Crystal, Space group, Case, Theory, Remark, Result
Na₅PF₂, P4/mmm, pressure: 12 GPa, DFT-LDA, doubtful, density of states within about 0.2 eV of the Fermi level 0.124 states/eV per atom
RuCoSi₄, R-3m, pressure: 1.5 GPa, DFT (PBEsol), -, density of states within about 0.2 eV of the Fermi level 0.355 states/eV per atom
V₂OTeI₂, P4mm, pressure: 4 GPa, rev-vdW-DF2, -, density of states within about 0.2 eV of the Fermi level 0.724 states/eV per atom
PtCu, Pm-3m, pressure: 12 GPa, DFT (PBEsol), -, density of states within about 0.2 eV of the Fermi level 1.027 states/eV per atom; mean Fermi velocity 3.252 10⁵ m/s
NiAuAgPb, R-3m, pressure: 5 GPa, WC, -, density of states within about 0.2 eV of the Fermi level 0.437 states/eV per atom
L11 NiCu, R-3m, -2.4% biaxial strain in the (0001) plane, r2SCAN meta-GGA, doubtful, density of states within about 0.2 eV of the Fermi level 0.741 states/eV per atom
CoNiSn₈, C222, -, DFT (PBEsol), -, density of states within about 0.2 eV of the Fermi level 0.494 states/eV per atom
Au₄InSi, C2, -, DFT (PBEsol), -, density of states within about 0.2 eV of the Fermi level 0.308 states/eV per atom
ordered InSbSe₁.₅Te₁.₅, Imm2, -3% [001] uniaxial strain, DFT (PBEsol), -, "density of states within about 0.2 eV of the Fermi level 0.386 states/eV per atom; energy relative to the unstrained cell 3.055 meV/atom; uniaxial stress, positive in tension -1.187 GPa"
VW₂, Fmmm, under biaxial strain of -0.8% in the (001) plane, RPBE, -, "density of states within about 0.2 eV of the Fermi level 0.591 states/eV per atom; mean Fermi velocity 5.848 10⁵ m/s; energy relative to the unstrained cell 2.752 meV/atom; mean in-plane stress, positive in tension -3.492 GPa"
ordered Sn₀.₁₂₅Si₀.₈₇₅, R3, keeping the GeSi₇ lattice, DFT (PBEsol), -, density of states within about 0.2 eV of the Fermi level 0.149 states/eV per atom
Bi2MnAlO6, Amm2, -, DFT (PBEsol), doubtful, density of states within about 0.2 eV of the Fermi level 0.101 states/eV per atom; spin polarisation near the Fermi level 75.27 %